DFT-r2SCAN gives Pt5Zn2Sn [Pbam] a color coordinate L* of 86, a CIELAB a* (+ red, − green) of -1, a b* value of 7 and a C* value in CIELAB color space of 7.

DFT-r2SCAN predicts that Ta4GaAlC2 [P-6m2] has a NN Ta–C separation of 2.18 Å, a NN Ta–Ga separation of 2.80 Å and a NN Ta–Al separation of 2.85 Å.

DFT-r2SCAN gives Ba2Au4ZnGa3 [P-4m2] a reflectance at 450 nm of 65 %, a reflectance at 550 nm of 65 %, a reflectance at 633 nm of 66 % and a reflectance at 650 nm of 65 %.

DFT-r2SCAN predicts that Ba3Ca2(PO4)3F [P6_3/m] has an average electron effective mass of 0.54 m_e.